{"formula": "gaseous Fe(O2CH)", "case": "name: (formato)iron", "xc": "ωB97M-V//ωB97X-D3(BJ)", "Fe(4s) character of the attached electron's orbital at the anion's equilibrium geometry [%]": 63, "Fe(3d) character of the attached electron's orbital at the anion's equilibrium geometry [%]": 25, "fraction of the relaxed anion's excess-electron orbital outside the occupied free-atom shells [%]": 7, "r_rms of the extra electron's orbital in the relaxed anion [Å]": 1.9}